{"formula": "ordered AlP0.5Sb0.5", "sg": "P3m1, #156", "xc": "GW (G0W0 from PBE)", "calculated minimum direct band gap [eV]": 0.797}